First-principles data

compound & system & theory & result \\
\hline
gaseous Ti(SiH3)(NMe2)3 & name: tris(dimethylamido)(silyl)titanium & ωB97M-V//ωB97X-D3(BJ) & Ti 3d contribution to the orbital occupied by the extra electron at the optimized anion geometry 93 %; r.m.s. radius of the attached electron's orbital in the geometry-optimised anion 1.2 Å \\
gaseous Ti(tBu)(OMe)3 & name: (tert-butyl)trimethoxotitanium & ωB97M-V//ωB97X-D3(BJ) & Ti 3d contribution to the orbital occupied by the extra electron at the optimized anion geometry 84 %; O 2p contribution to the orbital occupied by the extra electron at the optimized anion geometry 5 %; added-electron orbital character not attributable to occupied free-atom shells (geometry-optimized anion) 7 %; r.m.s. radius of the attached electron's orbital in the geometry-optimised anion 1.2 Å \\